Simulation summary

* ordered HgSn0.5Si0.5As2 in Fmm2, no. 42: r2SCAN unit-cell edge length a 8.288 Å, cell length b 8.288 Å, lattice parameter c 12.26 Å, crystallographic density Dx 6.685 g/cm^3, ⟨dNN⟩ 2.486 Å, mean nearest-neighbour (NN) distance of silicon for a coordination number of 4 2.391 Å
* PuPt in Cmcm, no. 63: PBEsol unit-cell edge length a 3.834 Å, cell length b 10.63 Å, lattice parameter c 4.249 Å, crystallographic density Dx 16.84 g/cm^3, ⟨dNN⟩ 2.858 Å, shortest interatomic contact 2.830 Å
* Sc3GeS2 in P-3m1: PBEsol calculated VBM–CBM gap 0.00 eV
* tetragonal BaWO4, gadolinium-for-barium substitution, 12.5% Gd: HSE06 (remark: doubtful: the cells may differ in a second way, such as a distortion that only some of them made, so their differences needn't come from the stated change) calculated widest DOS gap near the Fermi level EF 5.218 eV, calculated electronic gap between occupied and empty levels 0.000 eV
* HfPd9Sn2 in P4/mmm, no. 123, antimony-for-tin substitution, 1 in 4: r2SCAN+D3(BJ)-ATM DOS near EF (about ±0.4 eV) 0.254 states/eV per atom
* hexagonal TiB2, phosphorus-for-boron substitution, 1 in 16: HSE06 (remark: doubtful: it includes the strain energy of another functional's geometry) ΔE_sub 3.01 eV
* GaAlS3 in R32, neutral Al vacancy, 70-atom cell: PBEsol (remark: doubtful: the moment doesn't fit the electron count, so bands are partly filled on this k-mesh) total spin magnetic moment of the cell 1.557 μB, maximum atom-resolved spin moment 0.162 μB
* Nb3Au2 in I4/mmm, no. 139, copper-for-gold substitution, 1 in 10: SevenNet-0 (machine-learned potential) ΔE_sub 0.33 eV
* SrZrN2 in R-3m, neutral Zr-on-Sr antisite, 52-atom cell, from the pure elements: HSE06 (remark: doubtful: it includes the strain energy of another functional's geometry) formation energy -1.11 eV
* Bi6TeO12 in R-3, no. 148: r2SCAN formation energy -1.28 eV atom⁻¹
* Sc4PtCu2Ga in R-3m, no. 166: rev-vdW-DF2 (remark: doubtful: it includes the strain energy of another functional's geometry) formation energy -0.69 eV atom⁻¹
* ordered InTe0.125S0.25Se0.625 in Pm, no. 6: r2SCAN+D3(BJ) orientationally averaged effective hole mass (harmonic average) 0.255 m_e
* GeSi3C in R-3m, no. 166, neutral silicon on the carbon site, 40-atom cell, from the pure elements: PET-OMAD-S (machine-learned potential) formation energy -1.81 eV
* Ti2WCo in Cmmm, no. 65: BLYP net spin moment 0.01 μ_B/atom
* InAl5As6 in R3: SCAN0 calculated widest DOS gap near the Fermi level EF 3.173 eV, calculated electronic gap between occupied and empty levels 3.173 eV
* Y3Cu4Zn2 in C2/m, (110) surface, 7.8 Å film: PBEsol calculated VBM–CBM gap 0.00 eV
* Nb5Se4(101) in I4/m, no. 87, 6.4 Å film: HSE06 (remark: doubtful: it includes the strain energy of another functional's geometry) E_surf 1.31 J m⁻²
* Hf3Nb3Pd4Al6 in Amm2, no. 38: HSE06 cell volume per atom 17.5 Å^3/atom
* Rh3PtAl4(110) in P4/mmm, no. 123, 8.3 Å film: r2SCAN E_surf 1.84 J m⁻²
* CuAsSe(100) in Pnma, no. 62, 17.4 Å film: PBEsol E_surf 0.41 J m⁻²
* Au3Ag8(100) in C2/m, no. 12, 4.4 Å film: AM05 (remark: doubtful: it includes the strain energy of another functional's geometry) E_surf 1.35 J m⁻²
* Nb2Pd in Fmmm, (100) surface, 9.0 Å film: mBEEF work function 3.80 eV
* SrMnNiAs2(100) in I-4m2, no. 119, 4.0 Å film: r2SCAN valence band maximum below the vacuum level 4.55 eV
* orthorhombic SiS2 in Ibam, Ga substituting for Si, 1 in 12: LDA calculated widest DOS gap near the Fermi level EF 2.428 eV, calculated electronic gap between occupied and empty levels 0.000 eV